| Formula | Symmetry | Case | Theory | Result |
|---|---|---|---|---|
| monoclinic Na<sub>2</sub>BiSbO<sub>4</sub> | C2 | (100) facet, slab thickness = 14.7 Å | PBE+D3 | ionization energy 5.49 eV |
| rhombohedral CdZn<sub>4</sub>S<sub>4</sub>Te | R3m | - | MACE-MPA-0 (machine-learned potential) | energy of formation -0.67 eV/atom |